With r2SCAN with spin–orbit coupling, we obtain for NiPd₂Pt (P4mm) a magnetocrystalline anisotropy energy of 0.87 meV per magnetic atom and a μ₀H_a of 15 T.

With G0W0@r2SCAN, we obtain for 2-MnP4 (P-1) (on the r2SCAN structure) a computed bandgap energy of 0.78 eV. Experimentally, MnP4 (monoclinic 8-layer (8L), C2/c) has a band gap of 0.28 eV (single crystal, thermal gap, twice the resistivity activation energy, resistivity vs temperature).

Calculations on p-type conduction in LiH₂C₅O₄ (P1̄) with HSE06 with spin–orbit coupling (remark: The holes are so heavy that they may hop rather than move in bands, which the calculation assumes) yield a thermopower S with 1e+18 carriers/cm³ at 900 K of 797 μV/K, a thermopower S with 1e+19 carriers/cm³ at 900 K of 599 μV/K, a thermopower S with 1e+20 carriers/cm³ at 900 K of 400 μV/K and a thermopower S with 1e+21 carriers/cm³ at 900 K of 199 μV/K.

With DFT-r2SCAN, we obtain for LaMnIrSi2 (I-4m2) an EFG V_zz (Ir) of -2.82 ×10²¹ V/m², an EFG asymmetry parameter η at the Ir site of 0.44, an absolute value of the nuclear quadrupole coupling constant of iridium of 55.7 MHz and an Ir NQR frequency ν_NQR (highest line) of 28.7 MHz.

Calculations on Ba₃Ga₄ (Immm) with DFT-r2SCAN yield a universal elastic anisotropy (A_U) of 2.0.

With DFT-r2SCAN, we obtain for HgGe(PO4)2 (C2/m) an EFG V_zz (Hg) of -52.4 ×10²¹ V/m², an EFG asymmetry parameter η at the Hg site of 0.31, an absolute value of the nuclear quadrupole coupling constant of mercury of 491 MHz and a Hg NQR frequency ν_NQR (highest line) of 249 MHz.

Calculations on tungsten substituting for tantalum in TbTaO₄ (C2/c) with r2SCAN with HSE06 band edges (remark: further charges may be stable) yield a zero-phonon transition energy for hole capture by the q = 0 defect of 4.02 eV, a Franck–Condon shift for hole capture at charge 0 of 0.97 eV, a mean phonon energy of the q → q + 1 hole-capture transition with q = 0 of 83 meV, a lower limit of the Huang-Rhys parameter for hole capture at q = 0 of 11.7, a classical barrier for nonradiative hole capture in charge state 0 of 2.39 eV and a PL peak position for radiative hole capture by the 0 charge state of 3.04 eV.

Calculations on CrNi2Cu (P4/mmm) with r2SCAN with spin–orbit coupling yield a magnetocrystalline anisotropy energy per unit volume of 0.49 MJ/m³ and a magnetocrystalline anisotropy energy of 0.14 meV per magnetic atom.